Within r²SCAN, O vacancy decorated with 2 F atoms near the amorphous Al2O3/amorphous InGaZnO4 interface (0.7 angstroms inside the InGaZnO4 (amorphous) from interface 2) (remark: one site in one model; a lower structure may be missing; includes a wider rearrangement of the stack; not checked against measurements) is found to have a binding energy (positive if bound) relative to 2 separate atoms of interstitial F 6.3 Å into the amorphous InGaZnO4 (Fermi level at the CBM of amorphous InGaZnO4) of 2.54 eV.